First-principles data

DFT-r2SCAN gives C substituting for N (next to 1 Al and 3 In) in InAlN2 (R3m) (1 in 14) a largest atomic spin magnetic moment of 0.246 μ_B.